Computed values

| Compound | Space group | Case | expt. | Functional | Result |
|---|---|---|---|---|---|
| SrHF | P4/nmm | (100) surface, 14.3 Å film | - | LAK | calculated smallest valence-to-conduction band gap at the same k-point 3.499 eV |
| seligmannite AsCuPbS₃ | - | - | band gap = 1.33 eV (295 K) | B3LYP | calculated widest gap in the density of states around E_F 2.095 eV; calculated E_LUMO − E_HOMO 2.095 eV |
| NbS | P3m1 | - | - | DFT (PBEsol) | density of electronic states g(E) within roughly 0.4 eV on either side of the Fermi level 0.573 states/eV per atom |
| ScZrZn2 | Fm-3m | - | - | DFT-LDA | density of electronic states g(E) within roughly 0.4 eV on either side of the Fermi level 0.857 states/eV per atom |